Computed values

## As on Ga's site with added H near the interface of Al2O3 on cation-terminated In0.5Ga0.5As(001), 3.1 Å from interface 1 into the In0.5Ga0.5As, whose upper (001) face is cation-terminated and abuts Al2O3
HSE results
remark: one site in one model; one charge is only metastable; its depth differs with its charge; this method missed its lab check
Fermi level position above the In0.5Ga0.5As VBM where the stable charge state changes between 0 and -1: 0.74 eV